{"compound": "hexagonal BaPd3Tl2", "space_group": "P6mm, #183", "method": "anisotropic Eliashberg theory in PBEsol", "anisotropic Eliashberg Tc [K]": 0.0}
{"compound": "orthorhombic RaAu", "space_group": "Cmcm, #63", "method": "anisotropic Eliashberg theory in PBEsol", "anisotropic Eliashberg Tc [K]": 0.0}